First-principles data

Si dangling bond (backed by two O and one Si) with added NH2 near the interface of SiO2 on Si(110), 1.4 Å deep in a-SiO2, measured from interface 1 by HSE06 (remark: one site in one model; the site was built around H, so may be tight; a lower structure may be missing; not checked against measurements) => binding energy with respect to a gas-phase NH2 radical, positive when bound, with charge q = 0 before and after 4.34 eV, binding energy (positive if bound) relative to a free NH2 radical (Fermi level at the VBM of Si) 3.72 eV, binding energy (positive if bound) relative to a free NH2 radical (Fermi level at mid-gap of Si) 4.28 eV, binding energy (positive if bound) relative to a free NH2 radical (Fermi level at the CBM of Si) 4.34 eV
C dangling bond (backed by three Si) with added NH2 near the interface of SiO2 on the polar faces of 4H-SiC, 4H-SiC(000-1) C-face/SiO2, interface no. 2, 0.9 Å on the semiconductor side by HISS (remark: one site in one model; the site was built around H, so may be tight; a lower structure may be missing; not checked against measurements) => binding energy with respect to a gas-phase NH2 radical, positive when bound, with charge q = +1 before and after 3.70 eV, binding energy with respect to a gas-phase NH2 radical, positive when bound, with charge q = 0 before and after 2.81 eV, binding energy (positive if bound) relative to a free NH2 radical (Fermi level at the VBM of 4H-SiC) 3.61 eV, binding energy (positive if bound) relative to a free NH2 radical (Fermi level at mid-gap of 4H-SiC) 2.81 eV, binding energy (positive if bound) relative to a free NH2 radical (Fermi level at the CBM of 4H-SiC) 1.41 eV